Computed values

Within RPBE, a Si DB (Si_3 back-bonded) near SiO2/Si0.75Ge0.25(001), with Si0.75Ge0.25 strained to Si (0.8 Å into the Si0.75Ge0.25 from interface 2, total charge 0, reaction: Si-F + H2O → Si-OH + HF) (remark: one path at one site in one model; may include a change elsewhere in the stack; not checked against measurements) is found to have a forward activation energy of 0.66 eV, an energy of the transition state relative to the final state of 0.31 eV and a reaction energy of 0.35 eV.

a near-interface V_O at Si(001)/SiO2, interface model 2 (1.4 Å into the amorphous SiO2 from interface 1, total charge 0, reaction: Si-Si + H2O → Si-OH + H-Si) was studied in DFT (r2SCAN) (remark: one path at one site in one model; the reactants have a lower arrangement; not checked against measurements), where its forward activation energy equals 1.32 eV and its reaction energy equals -0.97 eV.

vacant O site near the boundary between non-crystalline SiO2 and non-crystalline InGaZnO4 (2.2 Å into the amorphous InGaZnO4 from interface 1, total charge 0, reaction: the O vacancy + H2 → 2 H on its cations) was studied in HISS (remark: one path at one site in one model; may include a change elsewhere in the stack; not checked against measurements), where its forward activation energy equals 0.80 eV, its energy of the transition state relative to the final state equals 0.88 eV and its reaction energy equals -0.08 eV.

vacant O site near the boundary between non-crystalline La2O3 and non-crystalline SiO2 (0.5 Å into the amorphous La2O3 from interface 1, total charge +2, reaction: H in the O vacancy + H on a nearby anion → the vacancy + H2) was studied in HISS (remark: one path at one site in one model; more than one step, with one saddle converged; not checked against measurements), where its forward activation energy equals 3.81 eV.